formula & space group & case & theory & remark & average electron effective mass [mₑ] \\
\hline
AlIrFeHf & #216 & - & v2-sregTM & doubtful & 0.37 \\
Al$_2$SeSBrCl & #6 & 2/2 SL & rev-vdW-DF2 & - & 0.31 \\
NbTaLa$_2$O$_8$ & #8 & 1/1 SL & DFT (PBEsol) & - & 1.07 \\
K2CAs2 & C2/m & - & r²SCAN+D3(BJ) & doubtful & 1.17 \\
Rb2CuAuC4 & P4/mmm & 1 + 1 superlattice & DFT (r2SCAN) & - & 0.44 \\
Pb$_2$CaTe$_3$ & #71 & - & DFT (r2SCAN) & - & 0.17 \\
AlScAg$_2$O$_4$ & #13 & 2/2 SL & DFT-LDA & - & 0.52 \\
NbTaLi$_2$O$_4$ & #164 & 2/2 SL & DFT (r2SCAN) & - & 2.17 \\